- NaAgCdGeSe₄ in I-4, tetragonal, +0.5% [100] uniaxial strain: HSE06 hybrid DFT atomic volume 28 Å³ per atom
- Ca₃Hf₂PbO₉ in P-3m1, trigonal: GGA-PBEsol me* 0.44 m₀
- V₆Al₂C in Immm, orthorhombic: GGA-PBEsol (remark: without LO-TO splitting) highest-frequency Γ mode without LO–TO splitting 749 1/cm
- K₂GaInO₄ in P2/m, monoclinic: vdW-DF3-opt2 theoretical direct band gap 2.547 eV
- fluorite-type NiSi₂, [110], [001] shear strain component = +4.5%: HSE06 hybrid DFT (remark: without LO-TO splitting) highest-frequency Γ mode without LO–TO splitting 352 1/cm
- Zn₂GeO₄ in Cmmm, orthorhombic, at the lattice parameters of Zn₂SnO₄: HSE06 hybrid DFT theoretical direct band gap 2.317 eV [experiment: unstrained Zn2GeO4 (R-3): band gap 4.68 eV]
- LiSrCuCl₅F in P1, triclinic: HSE06 hybrid DFT heat of formation -1.6 eV/atom
- Te₂Se in R3m, rhombohedral, at 1.5 GPa: PET-MAD-S 1.6+D3(BJ) (machine-learned potential) (remark: without LO-TO splitting) highest-frequency Γ mode without LO–TO splitting 224 1/cm